First-principles data

Crystal & Space group & Case & Functional & Remark & Result & lab value \\
\hline
Hg2Cu4Si2Te7S & P1 & - & HSE06 & - & ΔEf -0.26 eV per atom & - \\
NiRuSrO6 & P312 & - & SevenNet-l3i5 (machine-learned potential) & - & polycrystalline shear modulus in the Voigt-Reuss-Hill approximation 38.41 GPa; Young's modulus (Voigt–Reuss–Hill average) 101.8 GPa; C11 187.8 GPa; C12 96.36 GPa; C13 57.01 GPa; C33 117.1 GPa & - \\
Hf2SnS5Se & P3m1 & P substituting for Se, 1 in 4 & rev-vdW-DF2 & doubtful: the moment doesn't fit the electron count, so bands are partly filled on this k-mesh & total spin magnetic moment of the cell 0.696 Bohr magnetons; maximum atom-resolved spin moment 0.112 Bohr magnetons & - \\
Pt4Ti & - & (001)-oriented film, slab thickness of about 14 Å, indexed in the ordered cell, Pt atoms nearest the surface replaced with Ni & r2SCAN & - & electron work function 4.23 eV & - \\
Ga4P3As & P2221 & - & HSE06 & - & calculated largest gap near EF 2.097 eV; calculated highest occupied to lowest unoccupied eigenvalue gap 2.097 eV & GaP0.75As0.25 (alloy, F-43m): band gap = 2.12 eV (300 K, indirect, single-crystal epitaxial film, optical measurement) \\
PtHfSe2Te2 & Cm & 2D sheet, number of layers: 1 & rVV10 & - & calculated bandgap 0.15 eV & - \\
epsilon-Ti2N & P42/mnm & K substitutional on Ti, 1 of 16 replaced & optB88-vdW & - & DOS within ~0.4 eV of EF 0.657 states/eV per atom & - \\
SnCa2O4 & Pbam & Re substitutional on Sn, 1 of 4 replaced & DD-RSH-CAM & - & calculated highest occupied to lowest unoccupied eigenvalue gap 3.880 eV; total spin magnetic moment of the cell 3 Bohr magnetons; maximum atom-resolved spin moment 1.888 Bohr magnetons & - \\
CoTeBr & C2/m & sheet, 5 layers & LDA & - & ionisation energy 5.10 eV & - \\
SnGe & P63/mmc & (10-10) surface, H-terminated 11.2 Å slab & r2SCAN & - & calculated minimum direct band gap 0.643 eV & - \\
W2Mo2S5Te3 & P3m1 & - & HISS & - & calculated largest gap near EF 0.272 eV; calculated highest occupied to lowest unoccupied eigenvalue gap 0.272 eV & - \\
V3Cu & Cmmm & (010) surface, 5.8 Å film & r2SCAN+D3(BJ) & - & E_surf 3.04 J/m² & - \\
NiY2Ge6 & Amm2 & (0 1 0) surface, 7.9 Å thick layer & r2SCAN+SOC & doubtful & DOS within ~0.2 eV of EF 0.395 states/eV per atom & - \\
SnS & P4/nmm & (0 0 1) surface, 11.5 Å thick layer & optB86b-vdW & doubtful: it includes the strain energy of another functional's geometry & E_surf 0.26 J/m² & - \\
YVO3 & Pnma & P substituting for O (5-fold site), 1 in 24 & r2SCAN+rVV10 & doubtful: it includes the strain energy of another functional's geometry & ΔE_sub 6.94 eV & - \\
TaAsTe & Immm & - & r2SCAN+SOC & doubtful: it includes the strain energy of another functional's geometry & ΔEf -0.38 eV per atom & - \\
RuV11 & Immm & - & PET-MAD-S 1.6 (machine-learned potential) & - & compression modulus 144 GPa & - \\
Au4Pd3 & Immm & (0 1 0) surface, 9.8 Å thick layer & HSEsol & - & electron work function 5.24 eV & - \\
Zr3RhCu2Al3 & P31m & neutral Zr vacancy, 27-atom cell & mTASK & - & DOS within ~0.4 eV of EF 0.601 states/eV per atom & - \\
Rh2Si & Pnma & (100) surface, 10.7 Å film & PBEsol & - & E_surf 2.57 J/m² & - \\
LiNbO3-type PbZnO3 & - & neutral missing Pb atom, 40-atom simulation cell & MS0 & - & total spin magnetic moment of the cell 4 Bohr magnetons; maximum atom-resolved spin moment 0.662 Bohr magnetons & - \\
InPd5Ge & P4/mmm & Li substitutional on Pd (12-fold site), 1 of 20 replaced & r2SCAN-L & - & DOS within ~0.4 eV of EF 0.288 states/eV per atom & - \\
InSrBa & F-43m & - & HSE03 & - & calculated bandgap 0.00 eV & - \\
Sn4AgCo2 & R-3m & (0001) surface, 9.0 Å thick layer & PBEsol & - & calculated bandgap 0.00 eV & - \\